First-principles data

hybrid DFT (HSE06) gives a regular Si atom (as a self-trapping site) near the interface of HfO2/SiO2 on Si0.75Ge0.25(001) strained to Si (0.2 Å into the amorphous HfO2 from interface 2, the first interface of SiO2 with HfO2, at a site bonded to 4 O, Fermi level at the VBM of Si0.75Ge0.25) (remark: one site in one model; not checked against measurements) a charge-state 0 formation energy measured from the as-built neutral site of 0.00 eV. DFT (r2SCAN) predicts that a regular Si-Si bond near the interface of SiO2 on relaxed Si0.75Ge0.25(001) (0.7 Å into the Si0.75Ge0.25 from interface 2, at a site bonded to 1 O + 3 Si, Fermi level at the VBM of Si0.75Ge0.25) (remark: one site in one model; not checked against measurements) has a charge-state 0 formation energy measured from the as-built neutral site of 0.00 eV. DFT (r2SCAN) gives a regular Si atom (as a self-trapping site) near the interface of nitrided SiO2 on Si(001) (2.8 Å into the amorphous SiO2 from interface 1, at a site bonded to 2 N + 2 O, Fermi level at the VBM of Si) (remark: one site in one model; not checked against measurements) a charge-state 0 formation energy measured from the as-built neutral site of 0.00 eV.